Computed values

beta-Si3N4 (space group P63/m), Al on Si's site, charge -1 | DFT-HSE06 (remark: its small supercell probably lowers the symmetry) | Al–N interatomic distance (4 closest N neighbours): 1.83 Å | stretching force constant between aluminum and each of its 4 nearest nitrogen atoms: 12.7 eV/Å²
amorphous mixed oxide of indium, gallium and zinc in the atomic proportions 1:3:2, In atom (bonded to 5 O; 3.87 Å from the defect) at an O vacancy holding one H (charge +1; as H on metal; the missing O was bonded to 2 In, 1 Ga and 1 Zn; nearest metals Ga at 1.7 Å, In at 2.1 Å, In at 2.6 Å, Zn at 2.6 Å and Ga at 3.7 Å) | DFT-r2SCAN (remark: not checked against measurements; a learned potential made the glass; without the cell's charged background, about 0.2 eV higher per unit of positive charge; with the core hole its sign may differ) | initial-state indium 1s core-electron binding energy minus its mean value in the film without defects: -0.02 eV | ΔEB(In 1s, initial state) with respect to the same site in the defect-free cell: 0.03 eV
low-density amorphous structure of InGaZnO4 at 4.75 grams per cubic centimetre, O atom (bonded to 2 Ga and 1 Zn; 2.64 Å from the defect) at interstitial H (charge -1; as H on metal; nearest metals Zn at 1.7 Å, In at 2.2 Å, In at 2.2 Å, Ga at 2.9 Å and In at 3.3 Å) | HSE06 on r2SCAN geometries (remark: such values missed their lab check; a learned potential made the glass; usually not the lowest form at this charge; includes a lasting rearrangement of the glass) | C_Q(¹⁷O): 5.25 MHz
diamond cubic Si (space group Fd-3m), Mo on Si's site, charge -1, spin 1/2, about D2d symmetry, nucleus: Si with 4 Si at 2.35 to 2.36 Å, 3.87 Å from the atom with the most spin, mean of 8 alike | DD-PBE0 on HSE06 geometries | site spin magnetisation (Voronoi-cell integration): 0.004 electrons
perovskite LaYO3, stress-free, space group Pnma, pseudocubic axes a ≤ b ≤ c, single domain at 0 K and fixed strain | DFT-PBEsol (remark: a very soft mode makes the permittivity uncertain along one axis) | a-axis static dielectric constant: 31.7 | b-axis static dielectric constant: 31.7 | static dielectric tensor component εcc: 64.6
HfN (hafnium nitride) (space group Fm-3m), dissolved Pt, Δμi ≤ 0 and vacancy E_f ≥ 0 as the only bounds on the rich limits, no limits from other compounds | DFT-r2SCAN (remark: this method missed its lab check) | activation energy for Hf-vacancy-mediated diffusion at equilibrium under Hf-rich conditions, referenced to the most stable site: 5.20 eV | equilibrium activation energy for diffusion by the N vacancy mechanism, relative to its most stable site (Hf-rich limit): 3.25 eV | equilibrium activation energy for diffusion by the Hf vacancy mechanism, relative to its most stable site (N-rich limit): 2.95 eV | activation energy for N-vacancy-mediated diffusion at equilibrium under N-rich conditions, referenced to the most stable site: 4.53 eV
the gas-phase abstraction SiH4 + H → SiH3 + H2 | transition-state theory with Eckart tunneling on CCSD(T)//ωB97X-D3(BJ) (remark: this method's rates of abstraction were about tenfold off measurements) | log10 rate constant (cm3 molecule-1 s-1, 100 °C, high-P limit): -12.3 | log10 rate constant (cm3 molecule-1 s-1, 200 °C, high-P limit): -11.8 | log10 rate constant (cm3 molecule-1 s-1, 300 °C, high-P limit): -11.4 | log10 rate constant (cm3 molecule-1 s-1, 400 °C, high-P limit): -11.1
RhSi (rhodium silicide) (space group Pnma), antisite disorder, direction-averaged, atomic motion neglected, long-range order 0.76, ordered limit 1, random limit 0 | r2SCAN + Kubo-Greenwood on PBEsol geometries (remark: not checked against measurements; the host has few or slow carriers, so it may be off severalfold; the lattice partly rebuilt itself on relaxing; a cell changed shape, which a film might not allow) | residual (zero-temperature) resistivity: 287 μΩ·cm
gaseous CrO2(OH)2, name: dihydroxodioxochromium | CCSD(T)//ωB97X-D3(BJ) (remark: not checked against measurements; a large triples correction) | vertical electron affinity: 1.56 eV | adiabatic electron affinity: 2.48 eV | vertical detachment energy (VDE) of the anion: 3.21 eV
gas-phase reaction Si(NMe2)2(OH)2 → Si(NMe2)2(OH) + OH | CCSD(T)//PBE0-D3(BJ) (remark: not checked against measurements) | ΔH_diss(298 K) of the bond: 563.1 kJ mol⁻¹
In-site-doped InAs (F-43m) with 6.6×10²⁰ Zn atoms per cm³ (3.7% of that sublattice), without spin-orbit coupling, r2SCAN+rVV10 cell size and shape kept as before doping, periodically spaced neutral dopants | LAK on r2SCAN geometries (remark: not checked against measurements) | impurity scattering potential for holes (rms matrix element times cell volume) at q = 0.60 Å⁻¹ and 0.28 eV from the valence band edge: 12 eV Å³
R3m InGaZnO4 with 25% of the Ga atoms replaced by Hf (3.1×10²¹ cm⁻³), Ga and Zn ordered into separate layers, periodic impurities in the neutral charge state, lattice vectors from r2SCAN before doping, SOC off | LAK on r2SCAN geometries (remark: not checked against measurements) | free-electron-to-donor ratio n/ND: 1
the reaction CHC* → C2* + H* on Pt(111) | RPBE//rev-vdW-DF2 (remark: not checked against measurements) | reaction energy with each species adsorbed separately: 0.92 eV
ZnO (P63mc) with Sc on 2.78% of the Zn sites (1.2×10²¹ cm⁻³), periodic array of neutral dopants, at the undoped r2SCAN lattice, no spin-orbit coupling | TASK on r2SCAN geometries (remark: the same calculation in HSE06 missed its lab check) | EF − EV: 3.192 eV | doping-induced increase in optical bandgap: 1.266 eV | electron effective mass from the plasma frequency: 0.464 m_e | bare plasma energy: 1.87 eV
aqueous conversion of [Sc(NH3)(OH)(H2O)4]²⁺ (octahedral, singlet) to [Sc(NH3)(OH)(H2O)5]²⁺ (pentagonal bipyramidal, singlet), reaction balanced with liquid water | LC-ωPBE-D3(BJ)/SMD//B3LYP-D4 with no outer waters (remark: not checked against measurements) | ΔG°(25 °C): 19.5 kJ mol⁻¹
zero-bias junction of w-ZnO(0001) with N-terminated TaN(111) on both sides, 8 cation layers, mismatch taken up by straining the rock-salt TaN, abrupt interfaces, no domain walls | r2SCAN+rVV10 (remark: not checked against measurements) | mean out-of-plane polar shift between the cation and anion sublattices in the bulk: 0.63 Å